Computed values

* melt-quenched amorphous (ZnO)0.42(SnO2)0.27(WO3)0.18(SiO2)0.13: r²SCAN+rVV10 (remark: a learned potential made the glass; this method failed its lab check; its conductivities tend to be low) k_AF (T = 100 K) 0.362 W/mK, k_AF (T = 150 K) 0.465 W/mK, k_AF (T = 200 K) 0.531 W/mK, k_AF (T = 250 K) 0.577 W/mK, k_AF (T = 400 K) 0.652 W/mK, k_AF (T = 500 K) 0.676 W/mK